| Crystal | Method | K0 [GPa] |
|---|---|---|
| chalcopyrite BeSnAs2 | PBEsol | 67 |